formula, method, remark, insulator density [g/cm3], ε_inf (insulator)
amorphous Al0.6Hf0.4O1.7 on 4H-SiC, r²SCAN, a learned potential made the glass, 5.740, 3.253
amorphous Ti0.6Ga0.4O1.1N0.47 on GaN, r²SCAN, a learned potential made the glass, 4.116, 5.258
amorphous Y0.7Lu0.3O1.5/GaN insulator-semiconductor interface, r²SCAN, a learned potential made the glass, 6.230, 3.750
amorphous Si0.9Ho0.1O1.95/Si insulator-semiconductor interface, r²SCAN, a learned potential made the glass; this method failed its lab check, 2.855, 2.302
amorphous Zr0.8Ca0.2O1.8/GaN insulator-semiconductor interface, r²SCAN, a learned potential made the glass, 4.747, 4.110
amorphous Ta0.6Mg0.4O1.9/Si insulator-semiconductor interface, r²SCAN, a learned potential made the glass; this method failed its lab check, 6.147, 3.558
amorphous Hf0.6Al0.4O1.8/Ge insulator-semiconductor interface, r²SCAN, a learned potential made the glass; this method failed its lab check, 6.799, 3.499
amorphous La0.8Ta0.2O1.7/GaN insulator-semiconductor interface, r²SCAN, a learned potential made the glass, 6.634, 4.224
amorphous Ga0.6Ta0.4O1.9/Si insulator-semiconductor interface, r²SCAN, a learned potential made the glass; this method failed its lab check, 5.780, 3.450
amorphous Si0.8B0.2O1.9 on Si, r²SCAN, a learned potential made the glass; this method failed its lab check, 2.177, 2.142
amorphous Nd0.9La0.1O1.5/4H-SiC insulator-semiconductor interface, r²SCAN, a learned potential made the glass, 6.511, 4.153
amorphous B0.6Sc0.4O1.5/ML WSe2 insulator-semiconductor interface, r²SCAN, a learned potential made the glass; this method failed its lab check, 2.461, 2.789
amorphous Y0.9La0.1O1.5/4H-SiC insulator-semiconductor interface, r²SCAN, a learned potential made the glass, 5.035, 3.780
amorphous Lu2O3 on SiGe, r²SCAN, a learned potential made the glass; this method failed its lab check, 9.266, 3.665
amorphous Si0.6B0.4O1.8/ML WS2 insulator-semiconductor interface, r²SCAN, a learned potential made the glass; this method failed its lab check, 1.946, 2.038
amorphous Mg0.6Lu0.4O1.03N0.11/Ge insulator-semiconductor interface, r²SCAN, a learned potential made the glass; this method failed its lab check, 6.290, 3.561
amorphous Pr0.8Zr0.2O1.6/4H-SiC insulator-semiconductor interface, r²SCAN, a learned potential made the glass, 6.267, 4.263
amorphous Hf0.9Zn0.1O1.38N0.35/GaN insulator-semiconductor interface, r²SCAN, a learned potential made the glass, 9.098, 4.719
amorphous Zr0.9Si0.1O1.22N0.52 on 4H-SiC, r²SCAN, a learned potential made the glass, 5.112, 5.247
amorphous Ti0.6Be0.4O1.16N0.29/4H-SiC insulator-semiconductor interface, r²SCAN, a learned potential made the glass, 3.389, 5.119
amorphous Ta0.7Si0.3O2.35/4H-SiC insulator-semiconductor interface, r²SCAN, a learned potential made the glass, 5.440, 3.288
amorphous Hf0.6Zr0.4O2/ML MoS2 insulator-semiconductor interface, r²SCAN, a learned potential made the glass; this method failed its lab check, 7.466, 4.256
amorphous Ta0.9Pr0.1O2.4/Si insulator-semiconductor interface, r²SCAN, a learned potential made the glass; this method failed its lab check, 6.926, 3.963
amorphous Hf0.9P0.1O2.05/GaN insulator-semiconductor interface, r²SCAN, a learned potential made the glass, 7.890, 3.759
amorphous Sr0.6La0.4O1.2 on InGaAs2, r²SCAN, a learned potential made the glass; this method failed its lab check, 4.773, 3.471
amorphous SiO0.8N0.8/3C-SiC insulator-semiconductor interface, r²SCAN, a learned potential made the glass; this method failed its lab check, 2.489, 2.884
amorphous Ga0.6Hf0.4O1.7/GaN insulator-semiconductor interface, r²SCAN, a learned potential made the glass, 6.637, 3.591
amorphous La0.8Hf0.2O1.37N0.15/4H-SiC insulator-semiconductor interface, r²SCAN, a learned potential made the glass, 6.724, 4.479
amorphous Si0.9Y0.1O1.67N0.19/3C-SiC insulator-semiconductor interface, r²SCAN, a learned potential made the glass; this method failed its lab check, 2.515, 2.402
amorphous Zr0.7Mg0.3O1.7/4H-SiC insulator-semiconductor interface, r²SCAN, a learned potential made the glass, 4.769, 4.091
amorphous La0.9Ti0.1O1.55 on 4H-SiC, r²SCAN, a learned potential made the glass, 6.003, 4.311
amorphous Hf0.6Ti0.4O2/ML MoSe2 insulator-semiconductor interface, r²SCAN, a learned potential made the glass; this method failed its lab check, 6.734, 4.366